DFT results

r²SCAN+rVV10 predicts that rhombohedral BiSrRaI (space group R3m) has a Bi 6s electron count per atom (filled states) of 1.8, a bismuth 6s band centre (filled states only, valence band top at zero) of -9.09 eV, a Bi 6p electron count per atom (filled states) of 5.0, a bismuth 6p band centre (filled states only, valence band top at zero) of -0.58 eV, an I 5p electron count per atom (filled states) of 5.7 and an iodine 5p band centre (filled states only, valence band top at zero) of -3.94 eV.
r2SCAN predicts that monoclinic BiAgF5 (space group C2/c) has an Ag 4d electron count per atom (filled states) of 9.4, a silver 4d band centre (filled states only, valence band top at zero) of -2.38 eV, a Bi 6s electron count per atom (filled states) of 1.8, a bismuth 6s band centre (filled states only, valence band top at zero) of -7.84 eV, a Bi 6p electron count per atom (filled states) of 0.9 and a bismuth 6p band centre (filled states only, valence band top at zero) of -4.93 eV.